{"formula": "Na₂CaH₂Cl₂", "sg": "P4/mmm, tetragonal", "xc": "PBE+D3(BJ)", "calculated direct gap E_g,dir [eV]": 2.638}
{"formula": "ordered SnS₁.₅Se₀.₅", "sg": "P2₁/m, monoclinic", "case": "-2.25% biaxial strain in the (001) plane", "xc": "PBE0@PBE", "calculated direct gap E_g,dir [eV]": 2.169}
{"formula": "ordered Ge₁.₅Si₁.₅N₄", "sg": "Pm, monoclinic", "xc": "revPBE", "calculated direct gap E_g,dir [eV]": 3.566}
{"formula": "Cd₃S₂Se", "sg": "P3m1, trigonal", "xc": "DFT-PBE", "calculated direct gap E_g,dir [eV]": 0.649}